crystal & theory & remark & result \\
\hline
H interstitial in 4:1:1 (In:Sn:Zn) amorphous In-Sn-Zn oxide & HSE06 (relaxed in HSE06) & a learned potential made the glass; not checked against measurements; leaves out levels buried in the valence band; some of its traps are shallow in r2SCAN, and may ionise in a larger cell & standard deviation over sites of the filled Kohn-Sham defect level (charge -1, as a hydroxyl beside two trapped electrons) 0.37 eV \\
O-site vacancy in amorphous quaternary In–Mg–Zn–O, In:Mg:Zn = 3:1:2 & HSE06 (relaxed in HSE06) & a learned potential made the glass; probably too shallow; leaves out levels buried in the valence band; some of its traps are shallow in r2SCAN, and may ionise in a larger cell & standard deviation over sites of the filled Kohn-Sham defect level (charge 0) 0.29 eV \\
H_i defect in amorphous In-Sn oxide, cation ratio In:Sn = 5:1 & DFT (r2SCAN) & a learned potential made the glass; not checked against measurements; leaves out levels buried in the valence band; some of its traps are shallow in r2SCAN, and may ionise in a larger cell & standard deviation over sites of the filled Kohn-Sham defect level (charge -1, as a hydroxyl beside two trapped electrons) 0.23 eV \\
V_O containing one H in amorphous In_3Si_1Zn_2O_x & DD-PBE0 & a learned potential made the glass; not checked against measurements; leaves out levels buried in the valence band; some of its traps are shallow in r2SCAN, and may ionise in a larger cell & standard deviation over sites of the filled Kohn-Sham defect level (charge -1) 0.35 eV \\
O vacancy in amorphous In–Ge–O with a cation ratio In:Ge of 5:1 & DFT (r2SCAN) & a learned potential made the glass; probably too shallow; leaves out levels buried in the valence band; some of its traps are shallow in r2SCAN, and may ionise in a larger cell & standard deviation over sites of the filled Kohn-Sham defect level (charge 0) 0.35 eV \\